Calculations on monoclinic La2H4BrCl (P2/m) with HSE06+D3 yield a mean distance from Br to its 7 nearest neighbours of 3.113 Å and a mean distance from Cl to its 7 nearest neighbours of 2.974 Å.